With r²SCAN, we obtain for monoclinic Ge₃Se₂Te in C2/c, monoclinic a theoretical lowest direct band-gap energy E_dir of 0.247 eV.